Calculated properties

| compound | symmetry | system | theory | remark | result |
|---|---|---|---|---|---|
| MoNbSe4 | Pmma | - | rVV10 | - | mean density of states in a window of roughly ±0.4 eV centred on EF 0.620 states/eV per atom; Hill shear modulus 23.99 GPa; aggregate Young's modulus Y (VRH) 61.46 GPa; maximum zone-centre vibrational frequency of the computational cell 301.1 cm⁻¹; νH 0.281 |
| Au2InGa2 | P63/mmc, hexagonal | neutral Ga antisite on the In site, 30-atom cell, from the pure elements | GGA-PBEsol | - | defect formation energy 0.11 eV |
| Ta4NbC5 | I4/m, tetragonal | (001) face, 6.7 Å film | SevenNet-l3i5 (machine-learned potential) | - | surface energy 1.70 J/m2 |
| scheelite-type BaWO4 | I41/a, tetragonal | Cu dopant on a W site, 1 in 4 | PBEsol+DMFT | - | largest long-lived d-shell local moment in the paramagnetic state 0.159 Bohr magnetons; maximum instantaneous local moment of a d shell 0.849 Bohr magnetons |
| SrY2Ni4Ga2 | C2/m, monoclinic | - | r2SCAN+rVV10 | - | theoretical energy gap 0.00 eV |
| MgNiSi | P4/nmm, tetragonal | - | WC | - | lowest q = 0 optical phonon frequency ν_opt (minus sign if imaginary) 176.0 cm⁻¹ |
| Na6Ca3Ge3SeBr17 | P1, triclinic | - | HSE | - | theoretical max. energy gap near EF 2.844 eV; theoretical HOMO-LUMO gap 1.067 eV; maximum local spin moment 0.234 Bohr magnetons |
| CsCdTlCl6 | P312, trigonal | - | GGA-PBEsol | - | K0 15 GPa |
| Ca2VO3 | Immm, orthorhombic | - | r2SCAN+D3(BJ) | - | maximum local spin moment 2.320 Bohr magnetons |
| Sc2PtSn | P4/mmm, tetragonal | (110) face, 9.3 Å film | vdW-DF | doubtful: it includes the strain energy of another functional's geometry | surface energy 0.85 J/m2 |
| D024 TiPt3 | P63/mmc | (0001) surface, 15.7 Å film | optB86b-vdW | doubtful: it includes the strain energy of another functional's geometry | surface energy 2.18 J/m2 |
| BaSrMg10Ni4 | C2/m, monoclinic | - | r²SCAN | - | mean density of states in a window of roughly ±0.4 eV centred on EF 0.558 states/eV per atom; mixing energy relative to BaMg5Ni2 and SrMg5Ni2 in the Immm structure 1.253 meV atom⁻¹ |